Relaxed structures from a DFT study of Ga on Sb's site in BiSbTe3 (P2/m)

They can include metastable forms and reference structures, such as a clean host or a free molecule. Learned potentials proposed many of the starting structures, and made any amorphous part.

A periodic cell (Bi10GaSb9Te30, charge -2), relaxed in r2SCAN+rVV10:
50
Lattice="-7.5259 8.6777 0.0044 5.0161 4.3389 10.3884 2.5098 8.6777 -10.3928" pbc="T T T"
Sb 1.256 10.878 -8.373
Bi -2.521 13.049 -8.347
Te 0.104 8.654 -6.695
Te 0.083 12.994 -6.702
Te 3.724 10.852 -6.614
Te -3.793 15.176 -6.625
Te -1.204 6.523 -3.762
Te -1.212 10.824 -3.759
Te -1.201 15.156 -3.776
Te 2.423 8.654 -3.713
Te -5.095 13.03 -3.676
Te 2.42 13.05 -3.694
Bi -2.454 12.941 -2.063
Bi 4.954 12.992 -2.057
Bi -2.543 17.321 -2.07
Sb 1.294 6.542 -2.042
Bi -2.451 8.706 -2.045
Sb -6.299 10.84 -1.99
Ga 1.243 10.819 -1.993
Sb 1.264 15.125 -2.04
Te -0.002 4.337 0.014
Te -3.772 6.507 0.013
Te 0.003 8.688 0.026
Te 3.762 10.846 -0.002
Te -3.759 10.853 0.011
Te 0.016 13.015 0.031
Te -3.765 15.179 0.001
Te 3.778 15.176 -0.016
Te -0.012 17.351 0.008
Sb -1.207 6.577 1.926
Sb 6.226 10.825 1.926
Sb -1.189 15.15 1.935
Bi 2.51 4.36 2.042
Bi -5.055 8.672 2.038
Bi 2.54 8.679 2.028
Sb -1.216 10.853 1.971
Bi 2.52 13.026 2.036
Te -2.405 8.668 3.671
Te 5.126 8.688 3.685
Te -2.406 13 3.68
Te 1.224 6.53 3.754
Te 1.224 10.851 3.757
Te 1.202 15.173 3.755
Te 3.8 6.521 6.634
Te -3.751 10.828 6.622
Te -0.088 8.702 6.721
Te -0.103 13.024 6.732
Bi 2.529 8.68 8.367
Sb -1.291 10.843 8.413
Te 5.013 4.346 10.379

A periodic cell (Bi10GaSb9Te30), relaxed in r2SCAN+rVV10:
50
Lattice="-7.5259 8.6777 0.0044 5.0161 4.3389 10.3884 2.5098 8.6777 -10.3928" pbc="T T T"
Sb 1.316 10.86 -8.451
Bi -2.528 13.059 -8.332
Te 0.187 13.117 -6.764
Te 0.116 8.731 -6.695
Te 3.73 10.872 -6.633
Te -3.737 15.211 -6.585
Te -1.218 6.525 -3.776
Te -1.294 10.851 -3.81
Te 2.428 8.649 -3.745
Te -5.089 13.037 -3.695
Te -1.205 15.204 -3.708
Te 2.249 12.717 -3.397
Ga 0.985 10.49 -2.469
Sb 1.24 6.491 -2.051
Bi -2.537 8.649 -2.035
Sb -6.311 10.808 -1.997
Bi -2.526 13.011 -1.993
Bi -2.52 17.362 -1.998
Bi 5.005 12.954 -1.949
Sb 1.188 15.101 -1.91
Te 0.19 9.019 -0.274
Te 0.019 4.358 -0.035
Te -3.729 6.525 -0.008
Te 3.756 6.52 -0.001
Te -7.496 8.685 -0.003
Te -3.757 10.853 -0.006
Te 3.78 15.197 0.005
Te 0.011 17.365 0.008
Te 3.833 10.862 0.107
Te -0.012 13.078 0.076
Sb -1.229 15.155 1.932
Bi 2.503 4.352 2.021
Sb -1.195 6.54 1.97
Sb -1.226 10.878 1.979
Sb 6.222 10.862 1.997
Bi 2.516 13.055 2.044
Bi -5.011 8.681 2.067
Bi 2.531 8.71 2.105
Te -2.377 8.673 3.68
Te 5.09 8.726 3.73
Te -2.409 13.006 3.677
Te 1.219 6.483 3.796
Te 1.207 10.88 3.78
Te 1.199 15.23 3.754
Te 3.776 6.465 6.63
Te -0.09 8.64 6.707
Te -3.718 10.839 6.657
Te -0.108 13.012 6.687
Bi 2.511 8.653 8.34
Sb -1.261 10.787 8.373

A periodic cell (Bi10GaSb9Te30, charge -1, atomic moments summing to 0.6 μB), relaxed in r2SCAN+rVV10:
50
Lattice="-7.5259 8.6777 0.0044 5.0161 4.3389 10.3884 2.5098 8.6777 -10.3928" pbc="T T T"
Sb 1.257 10.879 -8.408
Bi -2.53 13.04 -8.364
Te 0.102 8.656 -6.726
Te 0.093 13.018 -6.75
Te 3.716 10.853 -6.64
Te -3.816 15.19 -6.643
Te -1.206 6.525 -3.773
Te -1.22 15.166 -3.782
Te 2.391 8.733 -3.672
Te -1.137 10.839 -3.699
Te -5.086 13.037 -3.697
Te 2.366 12.938 -3.632
Ga 1.24 10.794 -2.07
Bi 4.992 12.984 -2.056
Bi -2.525 17.335 -2.054
Sb 1.276 6.534 -2.04
Bi -2.467 8.689 -2.041
Sb -6.29 10.842 -2.005
Bi -2.466 12.972 -2.043
Sb 1.241 15.124 -2.04
Te 0.001 4.346 -0.018
Te -3.765 6.509 -0.008
Te 0.028 8.727 -0.018
Te -3.767 10.846 -0.007
Te 3.724 10.836 -0.026
Te 0.025 12.977 0.009
Te -3.764 15.182 -0.001
Te 3.761 15.182 -0.027
Te -0.003 17.34 -0.018
Sb -1.206 6.576 1.917
Sb 6.234 10.833 1.922
Sb -1.201 15.141 1.933
Bi 2.506 4.353 2.029
Bi -5.041 8.678 2.032
Bi 2.533 8.679 2.044
Sb -1.219 10.847 1.966
Bi 2.509 13.022 2.026
Te -2.412 8.655 3.666
Te 5.13 8.673 3.667
Te -2.407 12.999 3.667
Te 1.214 15.18 3.743
Te 1.208 6.501 3.75
Te 1.218 10.847 3.757
Te 3.788 6.502 6.613
Te -3.732 10.829 6.613
Te -0.091 8.668 6.69
Te -0.092 13.035 6.705
Bi 2.521 8.67 8.342
Sb -1.276 10.834 8.385
Te -2.506 13.01 10.358

A periodic cell (Bi10GaSb9Te30), relaxed in r2SCAN+rVV10 with forces of up to 0.15 eV/Å left:
50
Lattice="-7.5259 8.6777 0.0044 5.0161 4.3389 10.3884 2.5098 8.6777 -10.3928" pbc="T T T"
Sb 1.317 10.868 -8.462
Bi -2.535 13.057 -8.352
Te 0.171 13.111 -6.774
Te 0.112 8.719 -6.711
Te 3.732 10.867 -6.639
Te -3.757 15.21 -6.604
Te -1.21 6.528 -3.775
Te -1.248 10.861 -3.781
Te 2.446 8.678 -3.715
Te -5.076 13.03 -3.694
Te -1.203 15.194 -3.729
Te 2.271 12.724 -3.414
Ga 1.031 10.528 -2.372
Sb 1.254 6.502 -2.058
Bi -2.51 8.666 -2.032
Sb -6.294 10.823 -1.996
Bi -2.501 13.009 -1.99
Bi 5.024 12.956 -1.967
Bi -2.506 17.351 -2.003
Sb 1.199 15.113 -1.929
Te 0.189 8.991 -0.234
Te 0.022 4.361 -0.027
Te -3.723 6.528 -0.009
Te 3.762 6.525 0.011
Te -7.494 8.679 0
Te -3.752 10.854 0
Te 3.779 15.195 0
Te 0.012 17.359 -0.004
Te 3.818 10.852 0.086
Te -0.003 13.064 0.068
Sb -1.216 15.158 1.935
Bi 2.511 4.353 2.03
Sb -1.192 6.547 1.984
Sb -1.217 10.885 1.993
Sb 6.237 10.865 1.982
Bi 2.518 13.052 2.043
Bi -5.01 8.683 2.058
Bi 2.548 8.706 2.116
Te -2.385 8.67 3.686
Te 5.11 8.716 3.724
Te -2.404 13.012 3.685
Te 1.219 6.479 3.803
Te 1.216 10.88 3.785
Te 1.223 15.224 3.756
Te 3.787 6.471 6.63
Te -3.711 10.832 6.644
Te -0.085 8.642 6.705
Te -0.086 13.027 6.692
Bi 2.522 8.657 8.346
Sb -1.254 10.799 8.373

A periodic cell (Bi10GaSb9Te30), relaxed in r2SCAN+rVV10:
50
Lattice="-7.5259 8.6777 0.0044 5.0161 4.3389 10.3884 2.5098 8.6777 -10.3928" pbc="T T T"
Sb 1.272 10.868 -8.446
Bi -2.553 13.051 -8.333
Te 0.123 13.052 -6.766
Te 0.104 8.674 -6.723
Te 3.707 10.851 -6.64
Te -3.801 15.223 -6.587
Te -1.214 6.529 -3.75
Te -1.213 10.856 -3.696
Te -5.105 13.063 -3.702
Te -1.254 15.201 -3.746
Te 2.323 8.861 -3.539
Te 2.299 12.804 -3.501
Ga 0.997 10.816 -2.059
Sb 1.239 6.555 -1.998
Bi -2.537 8.668 -2.024
Sb -6.292 10.863 -2.023
Bi -2.522 13.017 -2.009
Bi 5.002 12.974 -1.993
Sb 1.209 15.115 -2.012
Bi -2.531 17.367 -1.987
Te 0.07 8.823 -0.078
Te 0.067 12.868 -0.075
Te -0.003 4.353 -0.027
Te -3.759 6.506 0.003
Te 3.762 6.515 0.03
Te -3.776 10.849 -0.001
Te 3.744 15.198 0
Te 0.008 17.333 -0.003
Te 3.772 10.847 0.063
Sb 6.255 10.873 1.935
Bi 2.484 4.343 2.041
Sb -1.234 6.544 1.978
Sb -1.236 10.854 1.999
Bi 2.507 13.033 2.049
Sb -1.246 15.183 2.027
Bi -5.031 8.678 2.064
Bi 2.502 8.686 2.08
Te -2.412 8.648 3.697
Te 5.125 8.637 3.685
Te -2.429 13.005 3.701
Te 1.194 6.476 3.781
Te 1.21 10.858 3.784
Te 1.22 15.201 3.787
Te 3.764 6.477 6.63
Te -0.096 8.65 6.686
Te -3.736 10.832 6.654
Te -0.098 13.034 6.688
Bi 2.502 8.655 8.347
Sb -1.27 10.805 8.378
Te -2.503 13.002 10.38

A periodic cell (Bi10GaSb9Te30), relaxed in r2SCAN+rVV10:
50
Lattice="-7.5259 8.6777 0.0044 5.0161 4.3389 10.3884 2.5098 8.6777 -10.3928" pbc="T T T"
Sb 1.274 10.872 -8.439
Bi -2.54 13.035 -8.367
Te 0.115 13.045 -6.774
Te 0.101 8.673 -6.738
Te 3.718 10.85 -6.652
Te -3.828 15.21 -6.639
Te -1.203 6.525 -3.762
Te -1.235 15.186 -3.763
Te -5.075 13.046 -3.698
Te 2.366 8.797 -3.611
Te -1.091 10.857 -3.632
Te 2.32 12.824 -3.528
Ga 1.204 10.753 -2.076
Sb 1.256 6.531 -2.02
Bi -2.488 8.677 -2.019
Sb -6.272 10.851 -2.019
Bi -2.476 13.013 -2.004
Bi 5.024 12.976 -2.034
Sb 1.223 15.129 -2.014
Bi -2.516 17.356 -2.016
Te 0.072 8.794 -0.058
Te 0.009 4.356 -0.032
Te -3.746 6.51 -0.009
Te 3.77 6.515 0.017
Te -3.767 10.848 -0.005
Te 3.694 10.831 -0.019
Te 0.039 12.95 -0.002
Te 3.753 15.191 -0.016
Te 0.011 17.338 -0.029
Sb 6.254 10.862 1.944
Bi 2.496 4.352 2.034
Sb -1.209 6.557 1.95
Bi -5.02 8.685 2.037
Sb -1.219 10.861 1.988
Bi 2.499 13.03 2.032
Sb -1.221 15.163 1.971
Bi 2.527 8.689 2.088
Te -2.409 8.646 3.683
Te 5.136 8.661 3.682
Te -2.414 13.012 3.681
Te 1.199 6.477 3.776
Te 1.216 10.861 3.782
Te 1.229 15.195 3.754
Te 3.779 6.486 6.61
Te -3.715 10.831 6.629
Te -0.091 8.644 6.679
Te -0.069 13.048 6.691
Bi 2.515 8.659 8.332
Sb -1.257 10.826 8.373
Te -2.496 12.996 10.36

A periodic cell (Bi20GaSb19Te60, charge -2), relaxed in r2SCAN+rVV10:
100
Lattice="10.0357 4.3389 -10.3972 -2.5098 13.0166 10.3928 12.5419 4.3389 10.384" pbc="T T T"
Te 7.591 4.344 -6.714
Te 11.218 6.504 -6.644
Te 6.354 6.506 -3.783
Te 13.842 6.497 -3.791
Te 9.959 4.342 -3.703
Te 9.952 8.657 -3.706
Bi 5.08 4.392 -2.094
Bi 12.486 8.665 -2.081
Sb 8.8 10.775 -2.06
Ga 8.757 6.505 -1.984
Sb 16.274 6.502 -2.011
Te 3.766 2.176 -0.004
Te 7.542 4.363 0.009
Te 3.77 6.504 -0.009
Te 11.272 6.5 -0.002
Te 7.537 8.648 -0.002
Te 15.049 8.669 -0.031
Te 11.285 10.839 -0.037
Te 7.526 13.021 -0.015
Sb 13.745 6.505 1.883
Sb 6.317 10.78 1.891
Bi 2.509 4.334 2.031
Bi 10.025 4.346 2.008
Sb 6.302 6.509 1.96
Bi 17.52 8.644 2.028
Bi 2.511 8.671 2.022
Bi 10.026 8.673 2.003
Sb 13.812 10.849 1.985
Sb 21.326 10.816 1.978
Bi 10.02 13.017 2.022
Bi 17.544 13.006 2.014
Sb 6.285 15.138 1.994
Sb 13.805 15.224 1.979
Bi 10.049 17.361 2.023
Te 5.091 4.339 3.673
Te 8.715 6.514 3.742
Te 16.235 6.505 3.734
Te 5.093 8.688 3.668
Te 12.617 8.672 3.656
Te 8.704 10.844 3.724
Te 16.228 10.85 3.741
Te 5.091 13.016 3.664
Te 12.606 13.006 3.669
Te 20.136 13.012 3.672
Te 8.719 15.175 3.74
Te 16.236 15.188 3.737
Te 12.612 17.349 3.668
Te 1.193 6.515 3.751
Te 3.826 6.499 6.621
Te 11.363 6.501 6.625
Te 11.357 10.835 6.625
Te 3.836 10.857 6.627
Te 3.845 15.202 6.602
Te 11.356 15.176 6.621
Te 18.889 15.163 6.594
Te 7.454 4.322 6.69
Te -0.063 8.676 6.69
Te 7.457 8.675 6.694
Te 14.993 8.673 6.684
Te 7.464 13.01 6.684
Te 14.986 13.012 6.686
Te 14.984 17.342 6.683
Bi 2.524 8.675 8.348
Bi 10.053 13.021 8.345
Bi 17.616 12.966 8.3
Sb 6.29 15.253 8.32
Bi 17.578 17.33 8.348
Bi 9.992 17.364 8.313
Bi 10.051 4.33 8.353
Sb 6.243 6.503 8.387
Sb 13.795 6.504 8.39
Bi 10.045 8.669 8.359
Sb -1.265 10.834 8.389
Sb 13.793 10.838 8.375
Sb 6.266 10.86 8.385
Bi 2.535 13.04 8.353
Sb 13.787 15.177 8.375
Te 12.546 4.341 10.366
Te 8.778 6.501 10.373
Te 5.02 8.672 10.368
Te 12.547 8.677 10.376
Te 8.782 10.844 10.382
Te 1.259 10.852 10.372
Te 5.016 13.011 10.396
Te 12.545 13.013 10.376
Te 8.784 15.185 10.383
Te 16.308 15.181 10.368
Te 12.54 17.348 10.374
Te 16.3 19.52 10.363
Sb 3.813 15.258 12.288
Sb 11.308 10.842 12.377
Bi 7.51 13.024 12.413
Sb 11.305 15.198 12.364
Bi 15.044 17.355 12.409
Te 10.105 13.02 14.067
Te 6.196 15.19 14.128
Te 13.735 15.188 14.131
Te 10.112 17.367 14.055
Te 8.849 15.172 17.012
Te 12.485 17.356 17.081

A periodic cell (Bi20GaSb19Te60, charge -1, atomic moments summing to 0.6 μB), relaxed in r2SCAN+rVV10:
100
Lattice="10.0357 4.3389 -10.3972 -2.5098 13.0166 10.3928 12.5419 4.3389 10.384" pbc="T T T"
Te 7.596 4.338 -6.712
Te 11.223 6.503 -6.643
Te 13.856 6.5 -3.774
Te 6.415 6.503 -3.702
Te 9.933 4.404 -3.628
Te 9.928 8.591 -3.624
Ga 8.76 6.49 -2.083
Bi 5.068 4.363 -2.046
Sb 16.29 6.502 -2.01
Bi 12.522 8.658 -2.043
Sb 8.781 10.792 -2.01
Te 3.772 2.175 -0.003
Te 7.561 4.395 -0.014
Te 3.769 6.506 0.004
Te 11.244 6.506 -0.015
Te 7.559 8.626 -0.011
Te 15.051 8.673 -0.018
Te 11.296 10.849 -0.009
Te 7.531 13.012 -0.011
Sb 13.761 6.507 1.924
Sb 6.313 10.795 1.928
Bi 2.504 4.334 2.036
Bi 10.027 4.346 2.021
Sb 6.302 6.512 1.978
Bi 2.504 8.672 2.038
Bi 10.03 8.674 2.02
Bi 17.537 8.657 2.025
Sb 21.333 10.83 1.978
Sb 13.817 10.851 1.993
Bi 10.024 13.021 2.031
Bi 17.551 13.012 2.015
Sb 6.285 15.16 1.994
Sb 13.811 15.211 1.982
Bi 10.04 17.36 2.024
Te 5.096 4.341 3.678
Te 16.233 6.509 3.736
Te 5.096 8.681 3.68
Te 12.621 8.678 3.672
Te 8.713 10.848 3.739
Te 16.25 10.85 3.747
Te 5.096 13.01 3.67
Te 12.616 13.022 3.681
Te 20.14 13.013 3.673
Te 16.241 15.189 3.743
Te 12.623 17.368 3.666
Te 1.185 6.501 3.765
Te 8.72 6.515 3.759
Te 8.713 15.195 3.751
Te 3.82 6.492 6.629
Te 11.364 6.504 6.628
Te 3.835 10.849 6.628
Te 11.362 10.843 6.628
Te 3.839 15.193 6.623
Te 11.353 15.19 6.629
Te 18.889 15.164 6.619
Te 7.457 4.327 6.695
Te -0.067 8.654 6.698
Te 7.458 8.676 6.696
Te 15.002 8.679 6.694
Te 7.462 13.027 6.695
Te 15.001 13.008 6.694
Te 14.986 17.345 6.686
Bi 10.051 13.023 8.35
Bi 17.608 12.988 8.347
Bi 17.577 17.34 8.348
Bi 10.052 4.334 8.353
Sb 6.249 6.504 8.389
Sb 13.796 6.506 8.389
Bi 2.522 8.673 8.351
Bi 10.048 8.675 8.357
Sb -1.262 10.833 8.391
Sb 13.796 10.842 8.384
Sb 6.265 10.857 8.389
Bi 2.529 13.026 8.354
Sb 6.269 15.233 8.373
Sb 13.79 15.178 8.381
Bi 10.023 17.369 8.353
Te 8.781 6.504 10.376
Te 5.022 8.677 10.376
Te 12.548 8.678 10.38
Te 1.26 10.849 10.38
Te 8.785 10.848 10.384
Te 5.022 13.019 10.39
Te 12.549 13.016 10.384
Te 8.786 15.187 10.39
Te 16.307 15.176 10.38
Te 12.542 17.351 10.38
Te 16.305 19.518 10.371
Sb 3.808 15.241 12.322
Sb 11.306 10.843 12.382
Bi 7.514 13.021 12.417
Sb 11.306 15.192 12.376
Bi 15.046 17.355 12.421
Te 10.106 13.018 14.074
Te 6.202 15.193 14.135
Te 13.734 15.19 14.147
Te 10.109 17.364 14.067
Te 8.848 15.171 17.016
Te 12.481 17.352 17.082
Te 10.039 17.354 20.763

A periodic cell (Bi20GaSb19Te60), relaxed in r2SCAN+rVV10:
100
Lattice="10.0357 4.3389 -10.3972 -2.5098 13.0166 10.3928 12.5419 4.3389 10.384" pbc="T T T"
Te 7.604 4.357 -6.692
Te 11.222 6.513 -6.656
Te 6.258 6.518 -3.79
Te 10.006 4.309 -3.732
Te 13.869 6.532 -3.725
Te 9.816 8.401 -3.396
Ga 8.56 6.173 -2.479
Bi 5.017 4.344 -2.031
Sb 16.302 6.517 -1.98
Bi 12.544 8.639 -1.96
Sb 8.726 10.813 -1.894
Te 7.732 4.706 -0.285
Te 3.78 2.186 -0.004
Te 3.768 6.52 0.019
Te 15.058 8.698 0.014
Te 11.292 10.86 0.024
Te 7.54 13.026 0.019
Te 11.34 6.523 0.085
Te 7.515 8.721 0.085
Sb 13.765 6.514 1.947
Sb 6.315 10.815 1.949
Sb 13.843 15.177 1.936
Bi 2.501 4.346 2.033
Bi 10.05 4.356 2.028
Sb 6.292 6.554 1.998
Bi 2.494 8.682 2.048
Sb 13.812 10.845 2.015
Sb 21.339 10.857 1.971
Bi 10.04 13.027 2.044
Bi 17.564 13.016 2.019
Bi 9.999 17.368 1.997
Bi 10.031 8.692 2.058
Bi 17.552 8.662 2.064
Sb 6.264 15.18 2.05
Te 12.638 17.412 3.64
Te 5.092 4.343 3.688
Te 5.093 8.665 3.693
Te 12.621 8.671 3.696
Te 12.634 13.048 3.684
Te 20.149 13.013 3.674
Te 5.091 13.054 3.734
Te 16.25 15.185 3.734
Te 1.177 6.485 3.764
Te 8.72 6.512 3.764
Te 16.272 6.525 3.795
Te 8.719 10.87 3.762
Te 16.243 10.854 3.753
Te 8.735 15.203 3.756
Te 11.358 6.523 6.645
Te 3.828 10.85 6.642
Te 11.366 10.877 6.641
Te 3.827 15.205 6.64
Te 7.462 4.359 6.71
Te 3.797 6.486 6.657
Te -0.085 8.634 6.738
Te 7.461 8.697 6.709
Te 14.979 8.699 6.706
Te 7.468 13.033 6.701
Te 15.012 13.053 6.721
Te 11.365 15.236 6.665
Te 18.881 15.199 6.672
Te 14.994 17.381 6.725
Bi 10.043 4.35 8.369
Sb 6.25 6.508 8.383
Sb 13.784 6.513 8.405
Bi 2.503 8.669 8.359
Bi 10.044 8.686 8.37
Sb -1.255 10.847 8.391
Sb 6.255 10.852 8.404
Sb 13.79 10.866 8.393
Bi 2.522 13.024 8.365
Bi 10.046 13.031 8.36
Bi 17.565 13.038 8.413
Sb 6.263 15.203 8.363
Sb 13.792 15.201 8.421
Bi 10.063 17.38 8.422
Bi 17.576 17.371 8.378
Te 8.78 6.519 10.38
Te 5.017 8.69 10.4
Te 12.55 8.691 10.383
Te 1.265 10.86 10.386
Te 8.784 10.859 10.388
Te -2.501 13.018 10.387
Te 5.034 13.045 10.38
Te 12.548 13.027 10.397
Te 8.791 15.199 10.402
Te 16.31 15.195 10.409
Te 12.558 17.367 10.4
Te 16.312 19.535 10.411
Sb 11.304 10.844 12.383
Bi 7.526 13.021 12.421
Sb 3.77 15.181 12.427
Sb 11.309 15.184 12.382
Bi 15.063 17.393 12.501
Te 10.106 13.006 14.077
Te 6.22 15.193 14.146
Te 10.093 17.353 14.069
Te 13.733 15.182 14.164
Te 8.848 15.2 17.039
Te 12.479 17.373 17.093

A periodic cell (Bi10GaSb9Te30), relaxed in r2SCAN+rVV10:
50
Lattice="-7.5259 8.6777 0.0044 5.0161 4.3389 10.3884 2.5098 8.6777 -10.3928" pbc="T T T"
Sb 1.277 10.87 -8.441
Bi -2.538 13.041 -8.355
Te 0.122 13.048 -6.766
Te 0.109 8.667 -6.734
Te 3.719 10.85 -6.648
Te -3.807 15.215 -6.62
Te -1.2 6.529 -3.766
Te -1.241 15.191 -3.763
Te -1.151 10.854 -3.673
Te -5.082 13.056 -3.706
Te 2.35 8.832 -3.577
Te 2.309 12.81 -3.52
Sb 1.256 6.553 -2.017
Bi -2.508 8.671 -2.027
Ga 1.088 10.789 -2.046
Sb -6.274 10.86 -2.024
Bi -2.494 13.011 -2.013
Bi 5.011 12.974 -2.027
Sb 1.222 15.122 -2.023
Bi -2.521 17.355 -2.01
Te 0.077 8.802 -0.077
Te 0.007 4.354 -0.026
Te -3.746 6.509 -0.005
Te 3.77 6.511 0.02
Te -3.762 10.849 -0.007
Te 3.743 10.835 0.016
Te 0.066 12.917 -0.048
Te 3.755 15.193 -0.016
Te 0.014 17.334 -0.016
Sb 6.261 10.867 1.927
Bi 2.499 4.344 2.031
Sb -1.217 6.546 1.973
Bi -5.026 8.683 2.045
Sb -1.223 10.857 2.002
Bi 2.513 13.027 2.033
Sb -1.22 15.173 1.993
Bi 2.524 8.684 2.079
Te 5.141 8.643 3.672
Te -2.403 8.652 3.689
Te -2.409 13.007 3.688
Te 1.205 6.472 3.776
Te 1.228 10.856 3.779
Te 1.236 15.194 3.764
Te 3.776 6.482 6.616
Te -3.723 10.829 6.633
Te -0.083 8.655 6.677
Te -0.084 13.04 6.69
Bi 2.517 8.662 8.336
Sb -1.26 10.811 8.369
Te -2.496 13.003 10.371

A periodic cell (Bi10GaSb9Te30), relaxed in r2SCAN+rVV10 with forces of up to 0.12 eV/Å left:
50
Lattice="-7.5259 8.6777 0.0044 5.0161 4.3389 10.3884 2.5098 8.6777 -10.3928" pbc="T T T"
Sb 1.256 10.878 -8.43
Bi -2.537 13.031 -8.36
Te 0.088 13.007 -6.756
Te 0.098 8.648 -6.744
Te 3.709 10.847 -6.653
Te -3.829 15.211 -6.633
Te -1.206 6.524 -3.757
Te -1.244 15.187 -3.782
Te -5.09 13.053 -3.705
Te -1.095 10.851 -3.635
Te 2.356 12.883 -3.596
Te 2.323 8.867 -3.535
Sb 1.246 6.556 -1.989
Bi -2.495 8.683 -2.018
Sb -6.271 10.865 -2.028
Ga 1.208 10.922 -2.04
Bi -2.485 13.01 -2.025
Bi 5.026 12.984 -2.043
Sb 1.237 15.143 -2.047
Bi -2.515 17.351 -2.018
Te 0.076 12.86 -0.077
Te -0.005 4.346 -0.024
Te -3.76 6.501 -0.003
Te 3.766 6.511 0.018
Te 0.026 8.729 -0.017
Te 3.697 10.834 -0.019
Te -3.771 10.85 -0.009
Te 3.74 15.184 -0.02
Te 0.007 17.321 -0.031
Sb -1.222 6.554 1.944
Sb 6.26 10.876 1.917
Bi 2.491 4.347 2.033
Bi -5.023 8.683 2.04
Sb -1.23 10.846 1.992
Bi 2.495 13.021 2.031
Sb -1.235 15.189 2.017
Bi 2.506 8.68 2.065
Te -2.414 8.645 3.684
Te 5.133 8.639 3.67
Te -2.422 12.998 3.688
Te 1.196 6.476 3.763
Te 1.212 10.848 3.776
Te 1.224 15.186 3.763
Te 3.78 6.489 6.608
Te -3.722 10.83 6.626
Te -0.087 8.652 6.668
Te -0.081 13.045 6.692
Bi 2.513 8.662 8.336
Sb -1.266 10.824 8.374
Te -2.501 12.988 10.361

A periodic cell (Bi10GaSb9Te30), relaxed in HSE06:
50
Lattice="-7.5259 8.6777 0.0044 5.0161 4.3389 10.3884 2.5098 8.6777 -10.3928" pbc="T T T"
Sb 1.313 10.856 -8.463
Bi -2.539 13.073 -8.345
Te 0.183 13.123 -6.805
Te 0.116 8.719 -6.73
Te 3.724 10.858 -6.679
Te -3.737 15.211 -6.619
Te -1.312 10.846 -3.792
Te -1.212 6.519 -3.738
Te 2.451 8.632 -3.745
Te -5.095 13.033 -3.67
Te -1.203 15.202 -3.674
Te 2.252 12.713 -3.331
Ga 0.988 10.473 -2.478
Sb 1.242 6.494 -2.055
Bi -2.521 8.651 -2.024
Sb -6.314 10.802 -1.991
Bi -2.54 13.003 -1.985
Bi -2.509 17.347 -1.986
Bi 5.02 12.953 -1.933
Sb 1.178 15.105 -1.901
Te 0.207 9.054 -0.291
Te 0.02 4.356 -0.029
Te -3.729 6.528 -0.011
Te 3.757 6.52 0.002
Te -7.498 8.69 0.004
Te -3.76 10.854 -0.006
Te 3.78 15.192 0.005
Te 0.011 17.357 0.011
Te 3.847 10.864 0.112
Te -0.022 13.1 0.085
Sb -1.223 15.148 1.923
Bi 2.504 4.348 2.013
Sb -1.207 6.533 1.989
Sb -1.237 10.882 1.985
Sb 6.205 10.86 1.992
Bi 2.515 13.063 2.042
Bi -5.014 8.671 2.057
Bi 2.54 8.72 2.099
Te -2.404 13 3.649
Te 1.223 6.5 3.745
Te -2.376 8.677 3.655
Te 5.078 8.742 3.703
Te 1.198 10.882 3.744
Te 1.202 15.236 3.72
Te 3.778 6.471 6.676
Te -0.089 8.652 6.734
Te -3.708 10.829 6.692
Te -0.104 13.013 6.721
Bi 2.505 8.651 8.359
Sb -1.254 10.783 8.366

A periodic cell (Bi10GaSb9Te30, charge -1, net moment 1 μB), relaxed in HSE06:
50
Lattice="-7.5259 8.6777 0.0044 5.0161 4.3389 10.3884 2.5098 8.6777 -10.3928" pbc="T T T"
Sb 1.26 10.888 -8.418
Bi -2.53 13.046 -8.378
Te 0.095 8.667 -6.764
Te 0.091 13.009 -6.775
Te 3.709 10.856 -6.683
Te -3.819 15.194 -6.684
Te -1.195 6.516 -3.737
Te -1.15 10.836 -3.664
Te -5.087 13.033 -3.66
Te -1.209 15.162 -3.74
Te 2.409 8.711 -3.635
Te 2.383 12.946 -3.595
Ga 1.238 10.788 -2.078
Sb 1.269 6.525 -2.032
Bi -2.46 8.684 -2.025
Sb -6.292 10.831 -1.996
Bi -2.463 12.968 -2.029
Bi 4.999 12.984 -2.035
Sb 1.239 15.12 -2.031
Bi -2.517 17.334 -2.035
Te -0.001 4.341 -0.015
Te -3.766 6.505 -0.006
Te 3.761 6.507 -0.006
Te 0.024 8.726 -0.013
Te -3.765 10.847 -0.009
Te 3.728 10.838 -0.021
Te 0.022 12.981 0.007
Te 3.764 15.18 -0.024
Te -0.005 17.346 -0.014
Sb -1.205 6.581 1.908
Sb 6.232 10.842 1.915
Sb -1.197 15.145 1.921
Bi 2.499 4.356 2.012
Bi -5.05 8.679 2.016
Bi 2.53 8.686 2.03
Sb -1.219 10.856 1.958
Bi 2.506 13.025 2.013
Te -2.413 8.661 3.626
Te 5.121 8.68 3.626
Te -2.414 13.006 3.634
Te 1.202 6.511 3.705
Te 1.204 10.854 3.718
Te 1.203 15.183 3.699
Te 3.801 6.498 6.653
Te -0.088 8.661 6.726
Te -3.724 10.828 6.657
Te -0.089 13.026 6.739
Bi 2.525 8.664 8.357
Sb -1.28 10.827 8.396
Te -2.501 13.009 10.357
